Crystal & System & Method & Remark & Result \\
\hline
surface-hydroxylated m-ZrO2(-111) (4.5 OH_br/nm²) & surface O atom (bonded to H and Zr, and to Al of the adsorbate; 0.8 Å above the adsorbate-free surface's top heavy atom) beside intact adsorbed AlCl3, at a coverage of 0.75/nm² & r2SCAN+rVV10 & a bond of the surface opens & bond length O-H 0.96 Å; bond length O-Zr 2.15 Å; bond length O-Al (to the adsorbate) 1.80 Å \\
α-cristobalite SiO2(101) surface with 4.9 single silanol groups per nm² & O atom (in C4H12NO3Si; bonded to H and O; donating an H bond to O) of the adsorbed product of the step O-SiH2(NEt2)* + O3 → O-SiH2(NEtCHMe-OOOH)* (earlier: SiH2(NEt2)2 binds at O-H and loses NEt2 as HNEt2), at a coverage of 0.61/nm² & r2SCAN+rVV10 & the product may have lower forms & bond length O-H 0.98 Å; bond length O-O 1.43 Å; hydrogen-bond length from H to its acceptor (donated to O) 1.97 Å; height above the adsorbate-free surface's top heavy atom 2.1 Å \\
amorphous HfO2 surface at a coverage of 6.7 OH per nm² & O atom (bonded to H and C, and to Hf of the surface) of intact adsorbed tBuOH, at a coverage of 0.84/nm² & r2SCAN+rVV10 & one small patch, and a learned potential made the glass & bond length O-H 0.97 Å; bond length O-C 1.46 Å; bond length O-Hf (to the surface) 2.36 Å; height above the adsorbate-free surface's top heavy atom -1.5 Å \\
hydroxylated wurtzite ZnO(0001) surface with 5.6 OH per nm² in bridge sites & O atom (in C2H6InO; bonded to H and In, and to Zn of the surface) of the adsorbed product of the step O-InEt2* + H2O → O-InEt(OH)* + C2H6 (earlier: InEt3 binds at O-H and loses Et as C2H6), at a coverage of 0.92/nm² & r2SCAN+rVV10 & the slab has an unscreened polarization field; the product may have lower forms & bond length O-H 0.96 Å; bond length O-In 2.13 Å; bond length O-Zn (to the surface) 2.00 Å; height above the adsorbate-free surface's top heavy atom 0.6 Å \\